Simulation summary

compound & system & method & remark & result \\
\hline
AlN in the flat-layer P6_3/mmc-type hexagonal structure (planarity imposed), with Mg on 25% and Mo on 8.33% of cation sites & fully relaxed Al₃₂Mg₁₂Mo₄N₄₈ supercell, one special quasi-random structure & DFT (LDA) & not checked against measurements; a structure has almost no gap, so the k-mesh may be too coarse; sensitive to the k-mesh or electronic state & relative energy (wurtzite phase = 0) 56.0 meV per formula unit \\
intermediate in the aqueous cleavage of the Si-Si bond of Si(OH)-Si under the dimer of a nine-atom cage cut from Si(100) and capped with H (a cluster model of silicon) by water & 3 further explicit waters, in pure water, direct path with no adduct; at this point: with the bond broken and a new group on the center & ωB97M-V/SMD//B3LYP-D4 & - & intrinsic atomic orbital (IAO) charge on the Si center 1.08 e; IAO-derived partial atomic charge on the Si being displaced -0.32 e \\
OH-terminated amorphous Al₂O₃ (7.2 OH nm⁻²) & reaction O-H* + TiCl4 → O-TiCl3* + HCl, 10 Pa gas pressure, 1.11 nm² cell & transition-state theory on ωB97M-V//r²SCAN+rVV10 & r2SCAN+rVV10 missed its lab check on sticking probabilities; one patch of a glass that a learned potential made; other bonds change too; the slab has a lower form; with estimated vibrations & log10(net TOF / s⁻¹) at 150 °C, without competing reactions 4.2; log10(net TOF / s⁻¹) at 250 °C, without competing reactions 4.2; log10(net TOF / s⁻¹) at 350 °C, without competing reactions 4.2; log10(net TOF / s⁻¹) at 450 °C, without competing reactions 4.1 \\
180° (010) wall between ferroelectric domains of Pca21 orthorhombic HfO₂ & Pbca-like wall (tetragonal pattern reversed, polar layers in register), -2% biaxial strain across the polar axis & DFT (r2SCAN) & not checked against measurements & polarization change across the domain wall, with oxygen crossing the cation plane 135.4 μC/cm² \\
clean (2 × 1) Si(001) surface & band of the Si-Si stretch of SiH3 bonded to Si (one mode per cell) at the reacting site after the step Si2H6(g) → Si2H5* + H* (at the two atoms of one dimer (bare Si and bare C)), A_cell = 2.4 nm² & DFT (PBEsol) & not checked against measurements; the product may have lower forms & I_IR per cell (E ⊥ surface) 2.7 km/mol \\
W in place of one Si atom 2.5 Å below the Si-terminated tetragonal MoSi2(112) surface & - & BEEF-vdW on rescaled rev-vdW-DF2 geometries & the same calculation in rev-vdW-DF2 missed its lab check on pure metals & E_f(W_Si) with respect to solid W and Si 2.11 eV; ΔE_seg (this site minus the equivalent site at 4.4 Å depth) -0.39 eV \\
near-interface N dangling bond back-bonded to two Si for Si₃N₄ on polar GaN faces & 2.7 Å into the amorphous Si3N4 from interface 1, the Ga face, (0001), of GaN against Si3N4, total charge 0, reaction: N-H + H′2 → N-H′ + HH′ & hybrid DFT (HSE06) & one path at one site in one model; the bonds that change differ from those named; an end point may not be fully relaxed; the path dips below its start; not checked against measurements & reaction energy ΔE_r (E_FS − E_IS) -1.04 eV \\
1L-WSe₂ & recoil ejection of Se from the surface, kick 25° from the outward normal at a random open azimuth to the Se atom, which has 3 Se-W bonds to the surface and is outermost, 1.51 nm² cell at 0 K, one trajectory after a recoil of 6.472 eV & r²SCAN molecular dynamics & - & force on selenium directed back towards the surface at 14.73 fs 3.66 eV/Å; force on selenium directed back towards the surface at 34.99 fs 3.15 eV/Å; force on selenium directed back towards the surface at 59.7 fs 1.87 eV/Å; force on selenium directed back towards the surface at 100.56 fs 0.29 eV/Å; force on selenium directed back towards the surface at 142.56 fs 0.13 eV/Å; force on selenium directed back towards the surface at 190.56 fs 0.13 eV/Å \\